DFT results

Formula & Space group & Method & Remark & Formation enthalpy [eV atom⁻¹] \\
\hline
Mn2NiSn3 & Cmmm & PET-OMat-S (machine-learned potential) & - & -0.07 \\
cubic perovskite cesium cadmium fluoride & - & r²SCAN+rVV10 & - & -2.78 \\
C22Cl14 & C2/m & SCAN+rVV10 & doubtful: it includes the strain energy of another functional's geometry & 0.02 \\
Ni3AgCu2Al2 & R3m & DFT-PBEsol & - & -0.21 \\
HgZn6S7 & R3m & DFT-PBEsol & - & -0.71 \\
C4H4N6Te5 & P21/c & r²SCAN+D4 & doubtful: it includes the strain energy of another functional's geometry & 0.09 \\
Mg3MoN3 & Cmcm & WC & doubtful: it includes the strain energy of another functional's geometry & -0.69 \\
Zr2TiCrN4 & Imma & SevenNet-l3i5 (machine-learned potential) & - & -1.27 \\